First-principles data

Within r2SCAN+rVV10, Sc2CBr2 [R-3m, rhombohedral] is found to have an enthalpy of formation of -1.53 eV per atom.